r2SCAN predicts that F on O's site next to interstitial H in cubic Sc2O3 (Ia-3) (charge 0) (remark: such values missed their lab check, which had only other elements) has an initial-state Sc 2p core-level binding energy shift relative to the pristine crystal for an atom 3.8 Å from the defect center of -0.03 eV and an initial-state Sc 2p core-level binding energy shift relative to the pristine crystal for an atom 6.1 Å from the defect center of -0.20 eV.
r2SCAN predicts that an O atom (bonded to 2 In and 2 Zn; 3.90 Å from the defect) at an O vacancy holding one H (charge +1; as H on metal; the missing O was bonded to 3 In and 1 Zn; nearest metals Zn at 1.9 Å, In at 2.2 Å, In at 2.3 Å, In at 2.7 Å and Zn at 3.6 Å) in In-Ga-Zn oxide (amorphous, 1:1:2 metal atomic ratio) (remark: such values missed their lab check; a learned potential made the glass; includes a lasting rearrangement of the glass; the sign means little, as η is near 1) has a ¹⁷O NMR quadrupolar coupling parameter C_Q of 1.57 MHz and a η (EFG) of 0.91.
CCSD(T)//ωB97X-D3(BJ) gives gaseous SF5Cl (name: chloropentafluorosulfur) (remark: not checked against measurements) an IP_vert of 12.83 eV, a VEA of 0.60 eV and a negative-ion vertical detachment energy of 4.09 eV.
HSE06 gives the H–vacancy complex (H_i–v_O) in monoclinic hafnia (No. 14) (charge -2, spin 1/2, on the O site with 4 Hf at a mean 2.20 Å, about C1 symmetry, nucleus: Hf with 6 O at 2.06 to 2.26 Å, 3.38 Å from the atom with the most spin) (remark: hardly checked against measurements for such a metal; the orbital term is left out, and may be large; the isotropic part lacks core polarization) an isotropic component of the ¹⁷⁷Hf hyperfine tensor of 84.5 MHz and an axial part (A∥ − A_iso)/2 of the ¹⁷⁷Hf hyperfine tensor of 6.68 MHz.
CCSD(T)//PBE0-D3(BJ) gives the gas-phase reaction InF3(CO) → InF3 + CO a BDE at 298 K of 45.7 kJ mol⁻¹.
r2SCAN+rVV10 predicts that the removal of one surface atom as W(g) on F/W(110) with 3.5 F atoms nm⁻² adsorbed on the originally clean surface (cell area 0.85 nm²) (remark: not checked against measurements; an upper bound) has a removal energy at the easiest site found, with any ligands taken from the surface of 9.27 eV.
CCSD(T)//ωB97X-D3(BJ) gives the dissociative (e,2e) reaction of gas-phase SiH2(CF3) leading to neutral SiH(CF3) and the H⁺ ion (remark: not checked against measurements) a 0 K thermochemical threshold energy of 16.41 eV.
LAK on r2SCAN geometries gives a Zn atom (bonded to 4 O; 3.74 Å from the defect) at an O vacancy holding one H (charge -1; as H on metal; the missing O was bonded to 3 In and 1 Ga; nearest metals Ga at 1.7 Å, In at 2.4 Å, In at 2.6 Å, In at 2.9 Å and In at 3.4 Å) in In-Ga-Zn oxide (amorphous, 3:1:1 metal atomic ratio) (remark: such values missed their lab check; a learned potential made the glass; it may ionize in a larger cell; metals trap two of the electrons, and in HSE06 such forms are almost never as stable as charge +1; includes a lasting rearrangement of the glass) a nuclear quadrupole coupling constant C_Q of ⁶⁷Zn of 40.6 MHz.
HSE06 on r2SCAN geometries gives an O atom (bonded to 3 In and 1 Zn; to 3 In without the defect; 3.54 Å from the defect) at interstitial H (charge -1; as a hydroxyl; nearest metals Ga at 2.4 Å, In at 2.6 Å, In at 2.7 Å, Ga at 2.7 Å and Ga at 2.9 Å) in low-density a-InGaZnO4 model with ρ = 5.53 g·cm⁻³ (remark: such values missed their lab check; a learned potential made the glass; metals trap two of the electrons, and in HSE06 such forms are almost never as stable as charge +1) a ¹⁷O NMR quadrupolar coupling parameter C_Q of 3.40 MHz.
r2SCAN on HSE06 geometries gives N on O's site in alpha-quartz GeO2 (P3121) (charge +1, spin 1, about C1 symmetry, nucleus: N with 2 Ge at 1.93 to 1.95 Å, part of the defect and with the most spin) (remark: a lower, rearranged state exists) an e²Qq/h (¹⁴N) of -3.31 MHz and a net spin within the atom's Voronoi cell of 1.797 electrons.
r2SCAN with semicore states gives an In atom (bonded to 5 O at 2.08 to 2.18 Å) in In-Ga-Zn oxide (amorphous, 1:3:2 metal atomic ratio) (defect-free quenched configuration #1) (remark: such values missed their lab check, which had only other elements; a learned potential made the glass) a ¹¹⁵In C_Q of 174 MHz.
RPBE//rev-vdW-DF2 gives HCl* → Cl* + H* on CO-precovered Rh(111) (7.9 CO/nm²) (A = 1.01 nm²) (remark: any barrier to entering the layer is left out) a transition-state energy referenced to the vapor-phase reactant of 0.74 eV.
non-spin-polarized r2SCAN+rVV10//rev-vdW-DF2 gives the reaction MoO(NH3)(OH)* → MoO2(NH3)* + H* on β-Mo2N(001) (remark: the same calculation in rev-vdW-DF2 missed its lab check; these minima needn't be the lowest) a forward activation energy from the local minimum immediately preceding the transition state of 0.858 eV and a reverse E_a from the product-side minimum next to the TS of 1.420 eV.
transition-state theory on rev-vdW-DF2//r2SCAN+rVV10 predicts that the reaction N-H* + Ru(tmm)(CO)3 → N-Ru(CO)3(tmm·H)* (Ru(tmm)(CO)3 = tricarbonyl(trimethylenemethane)ruthenium) at a full inhibitor layer of HCOOH (bound by HCOOH + NH2* → CHO2* + NH3; 4.3 per nm²) on a-Si3N4 slab terminated by NH2 (4.3 nm⁻²) and NH (4.3 nm⁻²) (at a gas pressure of 10 Pa, in a 1.16 nm² simulation cell) (remark: not checked against measurements; from a constrained structure, not a true saddle; its edge-sharing tetrahedra may be unusually reactive; one patch of a glass that a learned potential made; the product can fall back, so it assumes a further step that takes 1 s; the slab has a lower form; the true top may be higher; with estimated vibrations) has a log10 of net reaction events per site per second at 150 °C, disregarding competing reactions of -13.6, a log10 of net reaction events per site per second at 250 °C, disregarding competing reactions of -13.6 and a log10 of net reaction events per site per second at 350 °C, disregarding competing reactions of -13.6.
r2SCAN+rVV10 predicts that tricarbonyl(trimethylenemethane)ruthenium adsorbed on a full inhibitor layer of methanethiol (bound by MeSH → CH3S* + ½ H2; 6.1 per nm²) on clean Cu(111) surface (supercell area of 1.48 nm²) (remark: not checked against measurements) has a molecular adsorption energy, E(surface + molecule) − E(surface) − E(molecule) of -0.50 eV.
ωB97M-V//ωB97X-D3(BJ) predicts that the gas-phase dissociation PtCl2(CO)⁻ → PtCl2⁻ + CO (remark: not checked against measurements) has a dissociation energy (T = 0 K) of 1.05 eV.
ωB97M-V//ωB97X-D3(BJ) gives gaseous V(OH)2 (name: dihydroxovanadium) (remark: a ground state's spin is unsure; spin-contaminated) a V 4s weight in the excess-electron MO of the relaxed anion of 61 %, a V 3d weight in the excess-electron MO of the relaxed anion of 21 %, a fraction of the excess-electron orbital not spanned by the occupied free-atom shells at the anion equilibrium geometry of 17 % and a r.m.s. radius of the attached electron's orbital in the geometry-optimised anion of 2.9 Å.
r2SCAN gives PdTe2 (P-3m1) (r2SCAN structure) (remark: without dispersion, so weakly bound layers or chains may lie too far apart) a mean Fermi velocity v_F of 8.17 ×10⁵ m/s.
r2SCAN gives Li-site Cu (Cu_Li) in ferroelectric lithium tantalate a shortest Cu–O separation, defect charge +1 of 1.98 Å, a Cu displacement from the ideal lattice site, charge state +1 of 0.12 Å, a shortest Cu–O separation, defect charge 0 of 1.97 Å and a Cu displacement from the ideal lattice site, charge state 0 of 0.57 Å.
r2SCAN+rVV10 predicts that acetylacetone (enol) adsorbed on Si(100)-(2×1), with one NH2 and one H on each dimer, and every NH2 on the same side of the row (coverage 0.85 per nm², intact) (remark: at best metastable, as a reacted form is lower in r2SCAN+rVV10) has a total Bader charge summed over the adsorbate atoms, net of nuclear charge of -0.01 e and an E_vac(after adsorption) − E_vac(before adsorption) of -0.26 eV.
scalar-relativistic r2SCAN predicts that the Cr–Tc pair (neutral atoms, isolated) (lowest-lying state found, central collision (b = 0), energy in the centre-of-mass frame) (remark: not checked against measurements; r2SCAN's free Tc atom has a configuration that isn't the lowest in CCSD(T)) has a closest-approach distance at 1 eV of 1.552 Å, a closest-approach distance at 3 eV of 1.485 Å, a closest-approach distance at 10 eV of 1.360 Å, a closest-approach distance at 30 eV of 1.202 Å and a closest-approach distance at 100 eV of 0.991 Å.
r2SCAN+rVV10 predicts that R3c-LiNbO3, 180° wall on (10-10) (X wall, -2% biaxial strain perpendicular to the polar axis) (remark: not checked against measurements) has a calculated band gap (of a single domain, on the supercell's k-mesh) of 4.03 eV, a calculated band gap (with the walls, on the supercell's k-mesh) of 3.24 eV, an upward shift of the valence band top from its single-domain position of 0.19 eV and a CBO relative to a single domain of -0.60 eV.
RPBE//rev-vdW-DF2 gives splitting of CHCO* into co-products CH* and CO* on the (0001) face of ruthenium (remark: not checked against measurements) a Δ_rE for separately adsorbed species of -1.11 eV.
HSE06 + Boltzmann transport with a constant mean free path gives K3Au5Tl (Imma) (r2SCAN structure, axes a < c < b) (remark: not checked against measurements) an orbital magnetoresistance with the field perpendicular to the current (three-axis average, field × mean free path = 100 T nm) of 4.6 %, an orbital magnetoresistance with the field perpendicular to the current (three-axis average, field × mean free path = 1000 T nm) of 91 %, a longitudinal orbital MR ratio [ρ(B) − ρ(0)]/ρ(0) at Bℓ = 100 T nm, three-axis mean of 2.9 % and a longitudinal orbital MR ratio [ρ(B) − ρ(0)]/ρ(0) at Bℓ = 1000 T nm, three-axis mean of 35 %.